DFT results

PBEsol on HSE06 geometries gives the gallium-oxygen pair (Ga_In–Oᵢ) in cubic indium oxide (charge +1, spin 1/2, on the In site with 6 O at a mean 2.19 Å, about C1 symmetry, nucleus: In with 5 O at 2.07 to 2.20 Å, 2.96 Å from the atom with the most spin) (remark: the isotropic part lacks core polarization) an isotropic hyperfine coupling constant a_iso for ¹¹⁵In of -3.42 MHz and an axial component of the ¹¹⁵In hyperfine tensor, (A∥ − a_iso)/2 of 3.17 MHz.